At the r2SCAN+D4 level, MoTeSe (P-3m1) shows a density ρ of 7.20 g cm⁻³ and a formation energy with respect to competing phases of 29 meV atom⁻¹.
According to DFT (PBEsol), Mg₂AlSi₃ (P4/mmm) has a density ρ of 2.70 g cm⁻³ and an electronic density of states at the Fermi level N(EF) of 0.39 per eV per atom.
According to r2SCAN+rVV10, Ba₂AuBO₃ (P-3m1) has a density ρ of 6.14 g cm⁻³, a formation energy with respect to competing phases of 81 meV atom⁻¹ and an atomisation energy per atom of 5.80 eV atom⁻¹.
According to r2SCAN meta-GGA, LuHfC₂ (R-3m) has a density ρ of 11.70 g cm⁻³, a formation energy with respect to competing phases of 109 meV atom⁻¹, an atomisation energy per atom of 7.17 eV atom⁻¹ and an electronic density of states at the Fermi level N(EF) of 0.42 per eV per atom.
According to r2SCAN+rVV10, hexagonal TaSi₂ has a density ρ of 9.16 g cm⁻³, a formation energy with respect to competing phases of -122 meV atom⁻¹, an atomisation energy per atom of 6.48 eV atom⁻¹ and an electronic density of states at the Fermi level N(EF) of 0.31 per eV per atom. In the lab, TaSi2 (P6222) shows a density of 9140 kg/m³ (C40).
According to r2SCAN+rVV10, zincblende CdSe (F-43m) has a density ρ of 5.60 g cm⁻³, a formation energy with respect to competing phases of -376 meV atom⁻¹ and an atomisation energy per atom of 2.74 eV atom⁻¹. In the lab, it shows a density of 5.66 g/cm³ (zinc blende). In the lab, CdSe (P63mc) shows a cohesive energy of 2.359 eV per atom (atomization energy per formula unit).
At the r2SCAN+rVV10 level, Sc₂NbVN₄ (P-6m2) shows a density ρ of 5.89 g cm⁻³, a formation energy with respect to competing phases of 47 meV atom⁻¹ and an atomisation energy per atom of 6.77 eV atom⁻¹.
At the DFT (PBEsol) level, La₃AcSb₂ (P-4m2) shows a density ρ of 7.46 g cm⁻³ and an electronic density of states at the Fermi level N(EF) of 1.11 per eV per atom.
According to r2SCAN+D4, arsenolite (As₄O₆) has a density ρ of 3.96 g cm⁻³ and a formation energy with respect to competing phases of 9 meV atom⁻¹. When it is measured, the density is 3.86 g/cm³ (arsenolite, 298 K).
At the r2SCAN meta-GGA level, In₂Bi (Imma) shows a density ρ of 8.10 g cm⁻³, a formation energy with respect to competing phases of 104 meV atom⁻¹, an atomisation energy per atom of 2.31 eV atom⁻¹ and an electronic density of states at the Fermi level N(EF) of 0.38 per eV per atom.
At the vdW-DF-cx level, TlHS (Pnma) shows a density ρ of 6.43 g cm⁻³.
At the r2SCAN+rVV10 level, BaLaON (Cc) shows a density ρ of 6.37 g cm⁻³, a formation energy with respect to competing phases of 67 meV atom⁻¹ and an atomisation energy per atom of 5.67 eV atom⁻¹.
According to r2SCAN+rVV10, Tl₂UO₄ (P-3m1) has a density ρ of 9.61 g cm⁻³, a formation energy with respect to competing phases of 20 meV atom⁻¹ and an atomisation energy per atom of 5.42 eV atom⁻¹.
According to r2SCAN meta-GGA, BaSi₆ (Cmcm) has a density ρ of 3.62 g cm⁻³, a formation energy with respect to competing phases of 104 meV atom⁻¹, an atomisation energy per atom of 4.38 eV atom⁻¹ and an electronic density of states at the Fermi level N(EF) of 0.34 per eV per atom.
At the r2SCAN meta-GGA level, Pb₂ScTaO₆ (R3) shows a density ρ of 8.98 g cm⁻³ and an atomisation energy per atom of 6.06 eV atom⁻¹.
According to r2SCAN meta-GGA, Mn₂Pt₂Si (I4/mmm) has a density ρ of 12.14 g cm⁻³, a formation energy with respect to competing phases of 244 meV atom⁻¹, an atomisation energy per atom of 4.96 eV atom⁻¹ and an electronic density of states at the Fermi level N(EF) of 0.31 per eV per atom.
According to r2SCAN meta-GGA, CaMg₂Ag (Cmcm) has a density ρ of 3.31 g cm⁻³, a formation energy with respect to competing phases of -7 meV atom⁻¹, an atomisation energy per atom of 2.31 eV atom⁻¹ and an electronic density of states at the Fermi level N(EF) of 0.50 per eV per atom.
At the r2SCAN meta-GGA level, BaTl₄ (C2/m) shows a density ρ of 9.81 g cm⁻³, a formation energy with respect to competing phases of 3 meV atom⁻¹, an atomisation energy per atom of 2.39 eV atom⁻¹ and an electronic density of states at the Fermi level N(EF) of 0.40 per eV per atom.
According to DFT (PBE), Re3Ga (P63/mmc) has a density ρ of 17.45 g cm⁻³, a formation energy with respect to competing phases of 86 meV atom⁻¹, an atomisation energy per atom of 6.49 eV atom⁻¹ and an electronic density of states at the Fermi level N(EF) of 0.85 per eV per atom.
According to r2SCAN+D4, Ge₂TeI₂ (R-3m) has a density ρ of 5.44 g cm⁻³ and a formation energy with respect to competing phases of 38 meV atom⁻¹.
At the r2SCAN meta-GGA level, NaHg (Cmcm) shows a density ρ of 7.41 g cm⁻³, a formation energy with respect to competing phases of -20 meV atom⁻¹, an atomisation energy per atom of 1.04 eV atom⁻¹ and an electronic density of states at the Fermi level N(EF) of 0.36 per eV per atom.
At the r2SCAN meta-GGA level, orthorhombic AgSCN (Pnnm) shows a density ρ of 3.40 g cm⁻³, a formation energy with respect to competing phases of 276 meV atom⁻¹ and an atomisation energy per atom of 4.34 eV atom⁻¹. As measured, AgSCN (C2/c) has a density of 4 g/cm³.
According to DFT-LDA, AuZnGe (F-43m) has a density ρ of 10.35 g cm⁻³ and an electronic density of states at the Fermi level N(EF) of 0.27 per eV per atom.
At the r2SCAN meta-GGA level, K₂Pb₂Ge₂O₇ (P-3) shows a density ρ of 5.43 g cm⁻³, a formation energy with respect to competing phases of -49 meV atom⁻¹ and an atomisation energy per atom of 4.45 eV atom⁻¹.
At the r2SCAN meta-GGA level, Tl2AgGaF6 (Fm-3m) shows a density ρ of 7.31 g cm⁻³, a formation energy with respect to competing phases of -22 meV atom⁻¹ and an atomisation energy per atom of 3.75 eV atom⁻¹.
According to r2SCAN+D4, ScO(OH) (Cmc2₁) has a density ρ of 3.08 g cm⁻³ and a formation energy with respect to competing phases of 13 meV atom⁻¹. In the lab, ScO(OH) (orthorhombic, Cmcm) shows a density of 3020 kg/m³, or 3.02 g/cm³.
According to r2SCAN+rVV10, KBa₄Ta₃S₁₂ (P1) has a density ρ of 4.09 g cm⁻³, a formation energy with respect to competing phases of 48 meV atom⁻¹ and an atomisation energy per atom of 5.33 eV atom⁻¹.
According to DFT (PBEsol), YBe₂B₂C (I4/mmm) has a density ρ of 3.82 g cm⁻³ and an electronic density of states at the Fermi level N(EF) of 0.37 per eV per atom.
According to r2SCAN meta-GGA, CaSiF₆ (Fm-3m) has a density ρ of 2.48 g cm⁻³, a formation energy with respect to competing phases of -60 meV atom⁻¹ and an atomisation energy per atom of 5.27 eV atom⁻¹. In experiments on CaSiF6 (phase not stated), the density is 2.66 g/cm³ (291 K).
At the r2SCAN meta-GGA level, Ac3Pt5 (P-62m) shows a density ρ of 14.20 g cm⁻³, a formation energy with respect to competing phases of 10 meV atom⁻¹, an atomisation energy per atom of 6.03 eV atom⁻¹ and an electronic density of states at the Fermi level N(EF) of 0.39 per eV per atom.
At the r2SCAN meta-GGA level, ThMn2SiAs4 (I-42m) shows a density ρ of 6.35 g cm⁻³, a formation energy with respect to competing phases of 108 meV atom⁻¹ and an atomisation energy per atom of 4.16 eV atom⁻¹.
At the r2SCAN meta-GGA level, Nb₂TcOs (Fm-3m) shows a density ρ of 12.31 g cm⁻³, a formation energy with respect to competing phases of 4 meV atom⁻¹, an atomisation energy per atom of 7.15 eV atom⁻¹ and an electronic density of states at the Fermi level N(EF) of 0.71 per eV per atom.